Calculated properties

Q: What does DFT-r2SCAN give for InGa<sub>2</sub>P<sub>3</sub> (I-4m2) ((001) in-plane biaxial strain of +1.2%)?
A: The lowest optical phonon at the zone centre (negative if imaginary) is 73.61 cm⁻¹, the mean lattice thermal conductivity at 300 K is 48.84 W/(m K), the lattice thermal conductivity across the c axis at 300 K is 55.15 W/(m K) and the mean lattice thermal conductivity at 300 K with a single isotope of each element is 50.84 W/(m K).